Computed values

compound  case  functional  remark  result
α-cristobalite SiO2(101) with 4.9 single silanols per nm²  reaction O-SiCl3* + N2H4 → O-SiCl2(NHNH2)* + HCl (co-reactant's ligand exchange; following O-H* + SiCl4 → O-SiCl3* + HCl; the grafted Si is bonded to one O of the surface), 1.63 nm² cell  transition-state theory on HSE06-D3(BJ)//r2SCAN+rVV10 with a CCSD(T) cluster correction  r2SCAN+rVV10 missed its lab check on barriers; a lower path may exist; the products lie above the transition state  log10(k/s⁻¹) from the adsorbed state at 400 °C 6.5
initially bare Si(100), with buckled dimers (p(2×2)), then modified (added Br: 8.5 per nm²)  recoil ejection of SiBr3 from the surface, kick along the outward normal to the group SiBr3 as a whole, which has 1 Si-Si bond to the surface and whose Si lies 1.48 Å below the highest atom, 1.18 nm² cell at 0 K, one trajectory after a recoil of 2.623 eV  r2SCAN molecular dynamics  may be off, as the trajectory didn't conserve energy well  perpendicular kinetic energy E⊥ of SiBr3 at 39.58 fs 2.12 eV; perpendicular kinetic energy E⊥ of SiBr3 at 83.3 fs 1.38 eV; perpendicular kinetic energy E⊥ of SiBr3 at 146.89 fs 0.47 eV; perpendicular kinetic energy E⊥ of SiBr3 at 293.96 fs 0.10 eV; perpendicular kinetic energy E⊥ of SiBr3 at 484.74 fs 0.08 eV